DFT results

| Crystal | Case | Method | Remark | Result |
|---|---|---|---|---|
| Si-doped GaN (P63mc, 2.08% of Ga sites substituted, 9.2×10²⁰ cm⁻³) | ordered neutral dopants, r2SCAN lattice parameters of the pristine host, site symmetry 3m | r2SCAN meta-GGA | not checked against measurements | mean Si nearest-neighbour bond length 1.780 angstrom; smallest interatomic separation between Si and its nearest neighbors (NN) 1.778 angstrom; longest first-neighbour distance around the silicon atom 1.784 angstrom; displacement of the Si atom from its ideal lattice site 0.00 angstrom; average nearest-neighbor distance of the replaced atom in the undoped crystal 1.948 angstrom |
| Si-doped GaN (P63mc, 2.08% of N sites substituted, 9.2×10²⁰ cm⁻³) | ordered neutral dopants, r2SCAN lattice parameters of the pristine host, site symmetry 3m | r2SCAN meta-GGA | not checked against measurements | mean Si nearest-neighbour bond length 2.230 angstrom; smallest interatomic separation between Si and its nearest neighbors (NN) 2.211 angstrom; longest first-neighbour distance around the silicon atom 2.236 angstrom; displacement of the Si atom from its ideal lattice site 0.04 angstrom; supercell magnetic moment per dopant atom 1 μ_B; average nearest-neighbor distance of the replaced atom in the undoped crystal 1.948 angstrom |
| Si-doped GaN (P63mc, 1.39% of N sites substituted, 6.1×10²⁰ cm⁻³) | ordered neutral dopants, r2SCAN lattice parameters of the pristine host, site symmetry 3m | r2SCAN meta-GGA | not checked against measurements | mean Si nearest-neighbour bond length 2.229 angstrom; smallest interatomic separation between Si and its nearest neighbors (NN) 2.210 angstrom; longest first-neighbour distance around the silicon atom 2.235 angstrom; displacement of the Si atom from its ideal lattice site 0.04 angstrom; supercell magnetic moment per dopant atom 1 μ_B; average nearest-neighbor distance of the replaced atom in the undoped crystal 1.948 angstrom |